Simulation summary

According to HSE06, the (100) surface of Pd2TeSe2S (space group P21) (18.3 Å film) has a computed energy band gap of 0.00 eV.
At the r2SCAN level, CaYRhGa (space group #38) shows a heat of formation of -0.66 eV atom⁻¹.
At the r2SCAN level, a neutral vacancy on the Ca sublattice in CaZnSi$_{2}$N$_{4}$ (space group #82) (40-atom cell) shows a net spin magnetisation per cell of 2 Bohr magnetons and a highest spin magnetic moment among all atomic sites of 0.205 Bohr magnetons.
At the r2SCAN+SOC level, Ag substituting for Mg (next to 3 Mg, 3 Pd and 1 Zn) in Mg6Pd2Zn (space group P-3m1) (1 in 24) shows a density of states within about 0.4 eV of the Fermi energy of 0.280 states/eV per atom.
At the SG4 level, a neutral Sn interstitial in NiAu$_{4}$Cu$_{3}$Sn$_{4}$ (space group #47) (24-atom cell, from the pure elements) (remark: doubtful: it includes the strain energy of another functional's geometry) shows a formation energy of 1.65 eV.
According to PBEsol, a (110) surface slab of CaPdBi (about 7 Å thick) (remark: doubtful) has a density of states within about 0.2 eV of the Fermi energy of 0.737 states/eV per atom.
According to r2SCAN, a (100)-oriented surface of MoPd$_{7}$ (space group #139) (5.8 Å film) has a surface energy of 1.95 J/m2.
At the LDA level, Mg$_{3}$Ga (space group #59) (remark: doubtful) shows a density of states within about 0.4 eV of the Fermi energy of 0.400 states/eV per atom.